| Crystal | Space group | System | Method | Remark | Result |
|---|---|---|---|---|---|
| tetragonal Cu9Zn2Ge | No. 123 | - | MACE-MPA-0 (machine-learned potential) | without LO-TO splitting | highest Γ-point phonon frequency 215 cm⁻¹ |
| Cs2RbAsF6 | Fm-3m | +2.4% biaxial strain in the (110) plane | MACE-MPA-0 (machine-learned potential) | - | energy relative to the unstrained structure 3.290 meV/atom; mean in-plane stress σ∥ (positive = tensile) 0.910 GPa |
| monoclinic C2Br6Se | No. 11 | 3 GPa | evGW0@r2SCAN | - | theoretical smallest direct gap 2.099 eV |
| rhombohedral Ge3AsO4F3 | No. 146 | - | rev-vdW-DF2 | - | volume 16.7 A^3/atom |